Computed values

With PW91, we obtain for the (110) surface of N5Sc4Y (I4/mmm) (6.9 Å film) (remark: doubtful: so small a gap may close between the k-points) a theoretical band gap of 0.1 eV.